MoO₂Cl₂ (Cc) by HISS (remark: doubtful) → me* 1.19 m_e
BSe (Fmm2), isolated sheet, 3 layers by DFT (LDA) (remark: doubtful) → me* 0.32 m_e
BeCd₄Se₅ (I-4) by mTASK → me* 0.18 m_e
Sr2AgSbO6 (I4/m) by DFT-r2SCAN (remark: doubtful) → me* 1.22 m_e
InSbSe₃ (Cmc2₁), isolated sheet, 1 layer by TM → me* 0.27 m_e
Sn4GeS5Se5 (Cm) by PBEsol+D3(BJ) → me* 0.43 m_e
PtSnSe (Pca2₁) by DFT-PBEsol (remark: doubtful: the gap is so narrow that the bands may be inverted) → me* 0.15 m_e
CsMgBi (P4/nmm) by TM → me* 0.28 m_e